| Formula | Space group | Case | Method | Remark | Planar fault energy [mJ/m²] |
|---|---|---|---|---|---|
| cubic Ag (silver) | Fm-3m, #225 | (111) ISF, ε_xx = ε_yy = −2%, with x and y in the plane | DFT-r2SCAN | not checked against measurements | 14.3 |
| cubic ZnTe (zinc telluride) | F-43m, #216 | (111) CTB, rotation-type twin, free-carrier density 2×10²⁰ e⁻/cm³ | DFT-r2SCAN | not checked against measurements | 11.8 |
| cubic Pd (palladium) | Fm-3m, #225 | (111) ISF, 3% tensile strain normal to the plane, including the work done against the constant normal stress | LDA on r2SCAN geometries | not checked against measurements | 149 |
| intrinsic SF on (111) in a disordered face-centred cubic Ir0.75Rh0.25 alloy | - | no solute redistribution | DFT-r2SCAN | this method missed its lab check | 387 |
| cubic BN (boron nitride) | F-43m, #216 | (112) APB, average of two inequivalent boundaries | HSE06 on r2SCAN geometries | not checked against measurements; the two boundaries charge each other, so it depends on their spacing | 7962 |
| hexagonal CdS (cadmium sulphide) | P63mc, #186 | (0001) extrinsic stacking fault | PBEsol on r2SCAN geometries | not checked against measurements | 11.1 |
| cubic ZnSe (zinc selenide) | F-43m, #216 | (111) ISF, 2×10²⁰ h⁺/cm³ in the valence band | HSE06 on r2SCAN geometries | not checked against measurements | 12.2 |
| InSb | F-43m | intrinsic stacking fault on (111), under 3% tensile strain along the plane's normal, counting the work against that constant stress | DFT-r2SCAN | not checked against measurements | 27.2 |
| hexagonal Re (rhenium) | P63/mmc, #194 | (10-12) CTB | RPBE on r2SCAN geometries | not checked against measurements | 649 |
| hexagonal Mg (magnesium) | P63/mmc, #194 | (0001) intrinsic stacking fault with ...ABABCACA... stacking | LDA on r2SCAN geometries | not checked against measurements | 37.1 |
| Ge | Fd-3m | coherent twin boundary on (111), under 2% compressive biaxial strain in the plane | HSE06 on r2SCAN geometries | not checked against measurements | 22.4 |
| cubic Pb (lead) | Fm-3m, #225 | (111) ISF | RPBE on r2SCAN geometries | - | 47.0 |
| SiC | P63mc | inversion domain boundary of Holt's type on (10-10), after sliding sideways from the ideal structure | PBEsol on r2SCAN geometries | not checked against measurements | 1869 |
| InP | F-43m | intrinsic stacking fault on (111), with 2×10²⁰ free holes per cm³ | LDA on r2SCAN geometries | not checked against measurements | 22.9 |
| cubic Al3Sc (scandium trialuminide) | Pm-3m, #221 | (111) SISF, displacement 1/3[-1-12], 3% out-of-plane tensile strain, constant-stress work term included | RPBE on r2SCAN geometries | the same calculation in r2SCAN missed its lab check | 217 |
| cubic Pt (platinum) | Fm-3m, #225 | (111) nanotwin three interplanar spacings thick, both interfaces combined | LDA on r2SCAN geometries | not checked against measurements | 323 |